Task: estimate the LDA result for the (010) facet of CaRh$_2$B$_2$ [Fddd, no. 70] (slab thickness = 6.9 Å).
Answer: density of states within about 0.2 eV of the Fermi energy 0.402 states/eV per atom

Q: What does HSE06 give for a film, in (11$\bar{2}$0) orientation, of Ca$_2$AgAuAs$_2$ (t ≈ 9 Å, outermost Ag atoms replaced with Hg)?
A: The computed band gap is 0.00 eV.

Q: What does r2SCAN give for the (110) facet of Sc$_2$NbZn [P4/mmm, no. 123] (slab thickness = 8.7 Å)?
A: The mean NN distance is 2.788 Å, the geometric slab thickness excluding atomic radii is 6.812 Å and the minimum atomic pair distance r$_{min}$ is 2.768 Å.

Task: estimate the r2SCAN result for the (010) surface of SnGe2SeTe2 [Cm] (8.3 Å film) (remark: doubtful: it includes the strain energy of another functional's geometry).
Answer: γ$_{surf}$ 0.17 J m⁻²